compound, space group, theory, computed band gap [eV]
La2PdIrIn4, Amm2, r²SCAN+SOC, 0.00